Calculated properties

According to r2SCAN, Ti4CdC2P in P-6m2 has an intrinsic resistivity at 300 K of 29.0 μΩ-cm.